With r2SCAN+rVV10, we obtain for the reaction [C4H9S]* + Cu(hfac)2 → hfac* + [C4H9S]Cu(hfac)* (Cu(hfac)2 = bis(hexafluoroacetylacetonato)copper) at a full inhibitor layer of butanethiol (bound by BuSH → C4H9S* + ½ H2; 6.1 per nm²) on bare Cu(111) surface (1.48 nm² cell) (remark: a surface atom is drawn up, over an unknown barrier; an inhibitor lifts off the surface, over an unknown barrier; includes a rearrangement of the surface) a net Bader charge of the reacting S atom at the TS of -0.39 e.
Calculations on the reaction C4H9S* + H2 → BuSH + H* at a full inhibitor layer of butanethiol (bound by BuSH → C4H9S* + ½ H2; 5.9 per nm²) on bare Mo(110) surface (1.54 nm² cell) with r2SCAN+rVV10 yield a net Bader charge of the reacting S atom at the TS of -0.47 e.
With r2SCAN+rVV10, we obtain for the reaction C2H5S* + H2O → C2H6S + OH* at a full inhibitor layer of diethyl sulfide (bound by Et2S → C2H5S* + C2H5*; 2.7 per nm²) on bare W(110) surface (1.48 nm² cell) (remark: the reference surface relaxed to a lower form) a net Bader charge of the reacting S atom at the TS of -0.54 e, a net Bader charge of the reacting O atom at the TS of -1.21 e and a net Bader charge of the reacting H atom at the TS of 0.38 e.
Calculations on the reaction [CH3S]* + Mo(CO)6 → [CH3S]Mo(CO)5* + CO at a full inhibitor layer of methanethiol (bound by MeSH → CH3S* + ½ H2; 6.2 per nm²), less one molecule per cell, on TiN (100), bare (1.78 nm² cell) with r2SCAN+rVV10 yield a net Bader charge of the reacting S atom at the TS of -0.47 e, a net Bader charge of the reacting Mo atom at the TS of 1.42 e and a net Bader charge of the reacting C atom at the TS of 1.15 e.
With r2SCAN+rVV10, we obtain for the reaction C4H9S* → C4H8 + SH* at a full inhibitor layer of butanethiol (bound by BuSH → C4H9S* + ½ H2; 5.4 per nm²) on bare Pt(111) (1.67 nm² cell) (remark: the reference surface relaxed to a lower form) a net Bader charge of the reacting S atom at the TS of -0.24 e and a net Bader charge of the reacting H atom at the TS of 0.16 e.